Calculated properties

1. Ge₃Te₂S₅ glass: r2SCAN with HSE06's shift (remark: a learned potential made the glass; this method failed a lab check: Tauc gap, between like materials) theoretical Tauc gap 1.32 eV
2. B₂₁.₈Si₁₅.₂O₆₃ glass: r2SCAN (remark: a learned potential made the glass) static dielectric constant 3.61
3. amorphous Ge11Se45Te44: r2SCAN with HSE06's shift (remark: a learned potential made the glass) refractive index at 1550 nm 3.769
4. Si₁₈.₄B₁₀.₃Mg₉.₆O₆₁.₈ glass: r2SCAN with HSE06's shift (remark: a learned potential made the glass) theoretical Tauc gap 6.69 eV, refractive index at 633 nm 1.506
5. amorphous Fe55B25Ta11Cr9: r2SCAN (remark: a learned potential made the glass) density 8.814 g/cm³, mean coordination 12.0, mean bond length 2.493 Å, formation energy 0.0233 eV/atom
6. amorphous Si57B31Al12 oxynitride with 57% N: r2SCAN+rVV10 (remark: a learned potential made the glass) density 2.583 g/cm³, Young's modulus 153 GPa, mean coordination of the cations 3.72, mean bond length 1.649 Å, formation energy -1.74 eV/atom
7. Ta₂₄.₈Pb₆.₆O₆₈.₆ glass: r2SCAN+rVV10 (remark: a learned potential made the glass) density 7.859 g/cm³, Young's modulus 73.2 GPa, mean coordination of the cations 5.75, mean bond length 2.099 Å, formation energy -2.82 eV/atom
8. Si₂₉.₅B₈.₉Al₃.₈O₁₇.₃N₄₀.₅ glass: r2SCAN (remark: a learned potential made the glass) static dielectric constant 6.70